DFT results

Crystal  Space group  System  Functional  Remark  Result
δ′-NbN  P63/mmc  S substituting for N, 1 in 18  PW91  doubtful: it includes the strain energy of another functional's geometry  energy of substitution 2.9 eV
Ga4Al2Sb2PN3  Pm  -  GGA-PBEsol  doubtful: the cell and its end members may not have kept one structure  Ga4Al2P3N3–Ga4Al2Sb3N3 mixing energy (Pm endmembers as reference) 123.1 meV per atom
IrCo3  P-6m2  -  r²SCAN  -  density of states N(E) averaged over approximately EF ± 0.4 eV 0.832 states/eV per atom; DOS spin polarization near EF -47.19 %; maximum atom-resolved spin moment 1.991 Bohr magnetons
magnesium zinc oxide Mg5ZnO6  C2/m  -  GGA-PBE  -  lattice parameter along the a axis 13.13 angstrom; lattice constant b 3.017 angstrom; c lattice constant 6.028 angstrom; calculated density 4.043 g/cc; average nearest-neighbor distance 2.121 angstrom; conventional-cell β 103.3 deg